Crystal  Case  Method  Remark  Result
hydroxylated wurtzite ZnO(0001) with 5.6×10¹⁴ cm⁻² bridging OH groups  reaction O-H* + SiH2Cl2 → O-SiH2Cl* + HCl (first ligand exchange), 1.08 nm² cell  HSE06-D3(BJ)//r2SCAN+rVV10  r2SCAN+rVV10 missed its lab check on barriers; the polar slab has an unscreened field; the products lie above the transition state; the saddle covers only part of the step  relative energy of the transition state (zero = separated reactants) -1.36 eV
interstitial H at the (211) twin boundary in θ-CuAl2  one solute atom per 0.74 nm²  r²SCAN  not checked against measurements  solute-induced change in the work of separation per solute atom in the Rice-Wang model, lowest-energy site on either fracture surface (negative = embrittling) -0.53 eV; ΔW_sep per unit area with the solute on its preferred fracture surface, at the most stable site -0.12 J/m2; E(solute at its most stable site on either fracture surface) − E(solute on an interstitial site in bulk CuAl2) -0.66 eV